Simulation summary

WTe2S2O15 in Cc, No. 9 was studied in r2SCAN+D4, where its magnetic moment per atom equals 0.0 Bohr magnetons per atom. AlSiCN in Pmc2_1, No. 26 was studied in DFT (r2SCAN), where its magnetic moment per atom equals 0.0 Bohr magnetons per atom. La4Ca7Ge6 in C2/m, No. 12 was studied in DFT (r2SCAN) (remark: the magnetic order is undecided), where its magnetic moment per atom equals 0.0 Bohr magnetons per atom. CuGa3V4O16 in P2/m was studied in r2SCAN+U, where its magnetic moment per atom equals 0.0 Bohr magnetons per atom. Within DFT (r2SCAN), AlNi3Fe2 in P4/mmm, No. 123 is found to have a magnetic moment per atom of 0.0 Bohr magnetons per atom. Within r2SCANh, Ag3AsS4 in Pmn21 is found to have a magnetic moment per atom of 0.0 Bohr magnetons per atom. Ag4SO4Te in P2_13, No. 198 was studied in r2SCANh, where its magnetic moment per atom equals 0.0 Bohr magnetons per atom. PbIr8ThSr2Ge6Si2 in P4mm, No. 99 was studied in DFT (r2SCAN), where its magnetic moment per atom equals 0.0 Bohr magnetons per atom. Within DFT (r2SCAN), Bi2LaO4Cl in P4/mmm, No. 123 is found to have a magnetic moment per atom of 0.0 Bohr magnetons per atom. Within r2SCAN+rVV10, Ga24Th10RbCs4 in Pmma, No. 51 (remark: the magnetic order is undecided) is found to have a magnetic moment per atom of 0.0 Bohr magnetons per atom. Within DFT (r2SCAN), TiNb5C4 in C2/m is found to have a magnetic moment per atom of 0.0 Bohr magnetons per atom. PoO4Te in Pnma, No. 62 was studied in r2SCAN+rVV10, where its magnetic moment per atom equals 0.0 Bohr magnetons per atom. Ga5Sc18AuO36 in P-1, No. 2 was studied in hybrid DFT (HSE06), where its magnetic moment per atom equals 0.0 Bohr magnetons per atom. Within DFT (r2SCAN), TlY2BiO7 in C2 is found to have a magnetic moment per atom of 0.0 Bohr magnetons per atom. Within DFT (r2SCAN), Zr2PbGeO8 in I-42m, No. 121 is found to have a magnetic moment per atom of 0.0 Bohr magnetons per atom. SrNiCu in P-3m1 was studied in r2SCAN+rVV10, where its magnetic moment per atom equals 0.0 Bohr magnetons per atom. Within DFT (r2SCAN), Ti4Hf6Sc6C11 in R-3m, No. 166 is found to have a magnetic moment per atom of 0.0 Bohr magnetons per atom. Within DFT (r2SCAN), Ti8CuN4S8 in R-3m, No. 166 is found to have a magnetic moment per atom of 0.0 Bohr magnetons per atom. Within hybrid DFT (HSE06), Cs16PbTh7Se24 in Cm is found to have a magnetic moment per atom of 0.0 Bohr magnetons per atom. Within DFT (r2SCAN), Ti2W4CdBi2 in I4/mmm is found to have a magnetic moment per atom of 0.0 Bohr magnetons per atom. In5Pt3Cs2 in R-3m, No. 166 was studied in r2SCAN+rVV10, where its magnetic moment per atom equals 0.0 Bohr magnetons per atom. Within DFT (r2SCAN), Pd2AuGe in Pnma is found to have a magnetic moment per atom of 0.0 Bohr magnetons per atom. Within DFT (r2SCAN), ZnRb2SiH6 in P6_3mc, No. 186 is found to have a magnetic moment per atom of 0.0 Bohr magnetons per atom. Co4Pt in I4/m was studied in DFT (r2SCAN), where its magnetic moment per atom equals 1.6 Bohr magnetons per atom. Within DFT (r2SCAN), Mg2ZnO3 in C2/m is found to have a magnetic moment per atom of 0.0 Bohr magnetons per atom. TaCu3TeSeS2 in Cm, No. 8 was studied in HSEsol, where its magnetic moment per atom equals 0.0 Bohr magnetons per atom. Within DFT (r2SCAN), Pd5Fe2Tc in I4/mmm, No. 139 is found to have a magnetic moment per atom of 0.0 Bohr magnetons per atom. GaAc2LaN3 in R-3m, No. 166 was studied in DFT (r2SCAN), where its magnetic moment per atom equals 0.0 Bohr magnetons per atom. ZrSc2N2 in R-3m, No. 166 was studied in r2SCAN+rVV10, where its magnetic moment per atom equals 0.0 Bohr magnetons per atom. Within r2SCAN+rVV10, Ta2Sc4N7 in I4/mmm, No. 139 is found to have a magnetic moment per atom of 0.0 Bohr magnetons per atom. Within DFT (r2SCAN), Bi4Hg2Pt5Pd2Te2 in R-3m, No. 166 is found to have a magnetic moment per atom of 0.0 Bohr magnetons per atom. HfVGe in I4/mmm was studied in DFT (r2SCAN), where its magnetic moment per atom equals 0.0 Bohr magnetons per atom.